monoclinic CrMgO4 (C2/m) was studied in DFT (r2SCAN), where its 1D u_rms(Mg) at 0 K equals 0.052 Å, its 1D u_rms(Cr) at 0 K equals 0.039 Å and its 1D u_rms(O) at 0 K equals 0.066 Å.
Within HSE06 + spin-orbit coupling, mobile electrons in orthorhombic CaSiSr (Pnma) is found to have a Seebeck coefficient (1e+18 cm⁻³ doping, 300 K) of -363 μV K⁻¹, a Seebeck coefficient (1e+19 cm⁻³ doping, 300 K) of -176 μV K⁻¹, a Seebeck coefficient (1e+20 cm⁻³ doping, 300 K) of -51 μV K⁻¹ and a Seebeck coefficient (1e+21 cm⁻³ doping, 300 K) of -40 μV K⁻¹.
Within r²SCAN+rVV10, orthorhombic C3H10Mn2N2Se2 (Cmc21) is found to have an average on-site force constant of N of 744 N/m, an average on-site force constant of H of 237 N/m, an average on-site force constant of Mn of 117 N/m, an average on-site force constant of C of 808 N/m and an average on-site force constant of Se of 106 N/m.
Within DFT (r2SCAN), trigonal Nd2O2Se (P-3m1) is found to have an average on-site force constant of Nd of 196 N/m, an average on-site force constant of O of 141 N/m and an average on-site force constant of Se of 103 N/m.
Within DFT (r2SCAN), rhombohedral As2Cu4Na (R-3m) is found to have a ΔE_f of -0.19 eV atom⁻¹.
Within r²SCAN+U, Co3V2O8 (Cmc21) is found to have a 1D u_rms(Co) at 298 K of 0.074 Å, a 1D u_rms(V) at 298 K of 0.064 Å and a 1D u_rms(O) at 298 K of 0.083 Å.
NiAl3 (Pnma) was studied in DFT (r2SCAN), where its plasma energy ħω_p equals 5.0 eV, its rms Fermi velocity equals 0.70 ×10⁶ m/s, its logarithmic average phonon frequency ω_log equals 24 meV, its λ-weighted rms phonon frequency √⟨ω²⟩ equals 28 meV, its product λ⟨ω²⟩ of electron-phonon coupling strength and mean-square phonon energy equals 250 meV² and its phonon energy at which the cumulative electron-phonon coupling λ(ω) reaches half its total equals 25 meV.
Within r²SCAN + spin-orbit coupling, holes in monazite-type CaO4S (P21/c) (remark: The holes are so heavy that they may hop rather than move in bands, which the calculation assumes) is found to have a peak τ-scaled power factor σS²/τ at 300 K of 11 ×10¹⁰ W/(m K² s), a peak τ-scaled power factor σS²/τ at 600 K of 14 ×10¹⁰ W/(m K² s) and a peak τ-scaled power factor σS²/τ at 900 K of 14 ×10¹⁰ W/(m K² s).